DFT results

orthorhombic InRuMg$_{2}$ (Imm2); HSE06; calculated energy band gap 0.00 eV
VMo2NbC4 (Cmmm); PBEsol; lowest zone-center optical phonon frequency (negative if imaginary) 65.32 cm-1
orthorhombic GaAlZn$_{4}$Sr$_{2}$Ge$_{2}$ (Amm2); PBEsol (remark: doubtful: it relaxed to a cell whose proportions differ from the given one's by over 8%); polycrystalline longitudinal elastic wave velocity v$_{l}$ 4.591 km/s; shear sound speed (polycrystalline) 2.757 km/s; Debye temperature (elastic) 336.3 K
tetragonal AlCd$_{2}$CuSe$_{4}$ (I$\bar{4}$2m); PBEsol; B$_{0}$ 61 GPa